According to r2SCAN, a BeCN₂(001) slab (space group P2₁/c) has a surface energy of 0.25 J/m2.

According to r2SCAN+U, NiAlBO₄ (space group Pnma) has a max. atomic moment of 1.71 μB, a magnetisation μ_0M of 0.00 T and an energy advantage of parallel spin alignment over the best alternative arrangement of -4 meV per magnetic atom.

According to r2SCAN, LaGaWO₆ (space group P2₁/c) has a formation energy from the elements of -2.72 eV atom⁻¹.

According to r2SCAN, Au₂AgGa (space group Pnma) has a volume per atom of 17.6 Å³ per atom.

At the r2SCAN+rVV10 level, Rb₁₂GaGe₄TaS₁₈ (space group Cm) shows a modulus of elasticity in shear of 8 GPa and a Young's modulus of 20 GPa.

According to r2SCAN, a rhombohedral perovskite mercury titanate(101̄0) slab (space group R3c) has a surface energy of 0.94 J/m2.

According to r2SCAN+rVV10, LaSnTaO₆ (space group P4/mmm) has a magnetic moment per atom of 0.00 Bohr magnetons per atom.

At the r2SCAN level, Sc3GaO4 (space group P3) shows a D_calc of 3.92 g cm⁻³, an energy above the lowest-energy combination of other phases of 197 meV per atom, a cohesion energy of 6.39 eV atom⁻¹ and a DOS(E_F) of 0.13 per eV per atom.